Q: What does rev-vdW-DF2 give for Pt-substituted RuAl(110) (one Al replaced in the terminating Al/Ru plane) (remark: this method missed its lab check on pure metals)?
A: The substitution energy (Pt taken from solid Pt, Al returned to solid Al) is 1.42 eV and the segregation energy (from the like site 4.2 Å deep, negative if this site is favored) is -0.29 eV.

Task: estimate the rev-vdW-DF2 result for W in place of one Si atom 4.5 Å below the Mo/Si-terminated tetragonal MoSi2(110) surface (remark: this method missed its lab check on pure metals).
Answer: substitution energy (W taken from solid W, Si returned to solid Si) 3.18 eV

Q: What does BEEF-vdW on rescaled rev-vdW-DF2 geometries give for Ge substituting for one Si atom at a depth of 2.7 Å in Si-terminated IrSi(011) (shortest axis b, longest axis c) (remark: the same calculation in rev-vdW-DF2 missed its lab check on pure metals)?
A: The substitution energy (Ge taken from solid Ge, Si returned to solid Si) is 0.88 eV and the segregation energy (from the like site 4.5 Å deep, negative if this site is favored) is -0.02 eV.

Task: estimate the RPBE on rescaled rev-vdW-DF2 geometries result for Ta substituting for one Cu atom at a depth of 4.1 Å in Cu(111) (remark: the same calculation in rev-vdW-DF2 missed its lab check on pure metals).
Answer: substitution energy (Ta taken from solid Ta, Cu returned to solid Cu) 1.16 eV

Task: estimate the r²SCAN+rVV10 on rescaled rev-vdW-DF2 geometries result for F substituting for one Rh atom at a depth of 2.2 Å in Rh(111) (remark: the same calculation in rev-vdW-DF2 missed its lab check on pure metals; the slab may have a lower magnetic state).
Answer: substitution energy (F taken from gaseous HF minus ½ H2, Rh returned to solid Rh) 3.48 eV and segregation energy (from the like site 4.3 Å deep, negative if this site is favored) -0.30 eV

Q: What does BEEF-vdW on rescaled rev-vdW-DF2 geometries give for one In atom filling a single Ti vacancy 4.7 Å beneath the Si-terminated (111) facet of TiSi2 (C54) (axes chosen so that a < b < c) (remark: the same calculation in rev-vdW-DF2 missed its lab check on pure metals; the clean surface is partly reconstructed)?
A: The substitution energy (In taken from gaseous InH3 minus 3/2 H2, Ti returned to solid Ti) is 2.38 eV.

Task: estimate the rev-vdW-DF2 result for Mg substituting for one Si atom at a depth of 1.9 Å in Si-terminated TaSi2(10-12) (remark: this method missed its lab check on pure metals).
Answer: substitution energy (Mg taken from solid Mg, Si returned to solid Si) 1.96 eV and segregation energy (from the like site 4.2 Å deep, negative if this site is favored) 0.45 eV

Q: What does rev-vdW-DF2 give for Si in place of one Co atom 2.1 Å below the Al/Co-terminated CoAl(110) surface (remark: this method missed its lab check on pure metals; metastable, as a structure with a displaced host atom lies lower)?
A: The substitution energy (Si taken from solid Si, Co returned to ferromagnetic solid Co) is 1.19 eV and the segregation energy (from the like site 4.1 Å deep, negative if this site is favored) is -1.01 eV.

Task: estimate the BEEF-vdW on rescaled rev-vdW-DF2 geometries result for W_Sc in Al3Sc(111) (Al/Sc-terminated, site depth 4.9 Å) (remark: the same calculation in rev-vdW-DF2 missed its lab check on pure metals).
Answer: substitution energy (W taken from solid W, Sc returned to solid Sc) 1.91 eV

Task: estimate the BEEF-vdW on rescaled rev-vdW-DF2 geometries result for Cu placed in a single Ti vacancy 4.2 Å below the γ-TiAl(110) surface with Al termination (indices given with respect to the four-atom unit cell) (remark: the same calculation in rev-vdW-DF2 missed its lab check on pure metals).
Answer: substitution energy (Cu taken from solid Cu, Ti returned to solid Ti) 0.54 eV

Q: What does r²SCAN+rVV10 on rescaled rev-vdW-DF2 geometries give for substitutional Sb at the Ru site 2.2 Å below the Ru/Si-terminated (110) surface of CsCl-type RuSi (remark: the same calculation in rev-vdW-DF2 missed its lab check on pure metals; metastable, as a structure with a displaced host atom lies over 1 eV lower)?
A: The substitution energy (Sb taken from gaseous SbH3 minus 3/2 H2, Ru returned to solid Ru) is 3.59 eV and the segregation energy (from the like site 4.2 Å deep, negative if this site is favored) is -1.25 eV.

Task: estimate the BEEF-vdW on rescaled rev-vdW-DF2 geometries result for H in place of one Si atom 4.4 Å below the Si-terminated tetragonal WSi2(112) surface (H sits at the side of the vacancy, whose formation is included) (remark: the same calculation in rev-vdW-DF2 missed its lab check on pure metals).
Answer: substitution energy (H taken from gaseous ½ H2, Si returned to solid Si) 2.45 eV

Task: estimate the RPBE on rescaled rev-vdW-DF2 geometries result for Hf in place of one W atom 1.5 Å below the W(100) surface (remark: the same calculation in rev-vdW-DF2 missed its lab check on pure metals).
Answer: substitution energy (Hf taken from solid Hf, W returned to solid W) 0.18 eV and segregation energy (from the like site 4.6 Å deep, negative if this site is favored) -0.06 eV

Q: What does r²SCAN+rVV10 on rescaled rev-vdW-DF2 geometries give for magnesium replacing one host atom in the outermost plane of the niobium (110) surface (remark: the same calculation in rev-vdW-DF2 missed its lab check on pure metals)?
A: The substitution energy (Mg taken from solid Mg, Nb returned to solid Nb) is -0.19 eV and the segregation energy (from the like site 4.6 Å deep, negative if this site is favored) is -1.03 eV.

Q: What does BEEF-vdW on rescaled rev-vdW-DF2 geometries give for In in place of one Mo atom 2.1 Å below the Mo(110) surface (remark: the same calculation in rev-vdW-DF2 missed its lab check on pure metals)?
A: The substitution energy (In taken from gaseous InH3 minus 3/2 H2, Mo returned to solid Mo) is -0.75 eV and the segregation energy (from the like site 4.4 Å deep, negative if this site is favored) is 0.21 eV.

Task: estimate the BEEF-vdW on rescaled rev-vdW-DF2 geometries result for Sn in place of one Al atom 1.1 Å below the Al-terminated Al3Ti(110) surface (remark: the same calculation in rev-vdW-DF2 missed its lab check on pure metals).
Answer: substitution energy (Sn taken from solid α-Sn, Al returned to solid Al) 0.21 eV and segregation energy (from the like site 4.0 Å deep, negative if this site is favored) -0.52 eV